Computed values

Calculations on Mg2 Pd3 Sn2 (#160) with PBEsol yield a mean atomic volume of 18 A^3/atom.
With PBEsol, we obtain for AgCuHgSiSe4 (I-4) a mean atomic volume of 23 A^3/atom.